formula  system  functional  remark  ¹¹⁵In NMR quadrupolar coupling parameter C_Q [MHz]  electric field gradient asymmetry parameter
amorphous phase of InGaZnO4 (270 K/ps quench)  In atom (with a share of the trapped electrons; neighbours O at 2.10, 2.13, 2.31 and 2.34 Å; nearest metal Zn at 2.85 Å; 2.83 Å from the defect) at interstitial H (charge -1; as a hydroxyl; nearest metals Zn at 2.5 Å, Ga at 2.6 Å, Zn at 2.6 Å, Ga at 2.8 Å and In at 2.8 Å)  LAK on r2SCAN geometries  such values missed their lab check, which had only other elements; a learned potential made the glass; it may ionize in a larger cell; metals trap two of the electrons, and in HSE06 such forms are almost never as stable as charge +1  -263  0.38